Simulation summary

r2SCAN0 run on Sn3SeTe2 (space group P-3m1), 33% unlike-species pairs, P-3m1 ordering (remark: doubtful) finished: calculated bandgap = 0.15 eV
SevenNet-0+D3(BJ) (machine-learned potential) run on C32H26N2O4 (space group P-1) (remark: doubtful: it relaxed to a cell whose proportions differ from the given one's by over 8%) finished: E_form = -0.26 eV atom⁻¹